First-principles data

* orthorhombic FeNiB<sub>2</sub> in No. 38, transition: Néel: r2SCAN local magnetic moment ratio m<sub>disordered</sub>/m<sub>ordered</sub> 97 %